1. orthorhombic Mn₂S₄Ti (Imma, No. 74): r²SCAN mean Bader charge (Mn) 1.27 e, mean Bader charge (Ti) 1.87 e, mean Bader charge (S) -1.11 e
2. C9H9N3O6RbS2V (P-1): r²SCAN+rVV10 mean Bader charge (Rb) 0.89 e, mean Bader charge (V) 2.13 e, mean Bader charge (C) 0.21 e, mean Bader charge (O) -0.89 e, mean Bader charge (N) -0.46 e, mean Bader charge (H) 0.21 e
3. hexagonal BaIn₆Pt₄ (P6̄m2, No. 187): r²SCAN mean Bader charge (Ba) 1.29 e, mean Bader charge (Pt) -1.18 e, mean Bader charge (In) 0.57 e
4. orthorhombic GeLa₂Pt₇Rh (Amm2, No. 38): r²SCAN mean Bader charge (La) 1.77 e, mean Bader charge (Rh) -0.30 e, mean Bader charge (Pt) -0.53 e, mean Bader charge (Ge) 0.46 e
5. rhombohedral BaCuGa₄Pt₂ (R3̄m, No. 166): r²SCAN mean Bader charge (Ba) 1.22 e, mean Bader charge (Pt) -1.32 e, mean Bader charge (Cu) 0.09 e, mean Bader charge (Ga) 0.33 e
6. hexagonal Al₃Ti₄ (P6/mmm, No. 191): r²SCAN mean Bader charge (Ti) 0.64 e, mean Bader charge (Al) -0.85 e
7. orthorhombic CoTaZn (Cmcm, No. 63): r²SCAN mean Bader charge (Ta) 1.20 e, mean Bader charge (Co) -1.06 e, mean Bader charge (Zn) -0.14 e
8. LiPaCl5 (C2/c): r²SCAN+rVV10 mean Bader charge (Li) 0.91 e, mean Bader charge (Pa) 2.51 e, mean Bader charge (Cl) -0.68 e
9. orthorhombic IrLa₄Pt₃ (Pmm2, No. 25): r²SCAN mean Bader charge (La) 1.48 e, mean Bader charge (Ir) -1.55 e, mean Bader charge (Pt) -1.46 e
10. monoclinic F₆MgO₂V₂ (C2, No. 5): r²SCAN+U mean Bader charge (Mg) 1.80 e, mean Bader charge (V) 2.29 e, mean Bader charge (O) -0.90 e, mean Bader charge (F) -0.76 e
11. CeOS (P4/nmm): r²SCAN mean Bader charge (Ce) 2.20 e, mean Bader charge (O) -1.20 e, mean Bader charge (S) -1.00 e
12. orthorhombic CrIr₅ (Cmmm, No. 65): r²SCAN mean Bader charge (Cr) 1.14 e, mean Bader charge (Ir) -0.23 e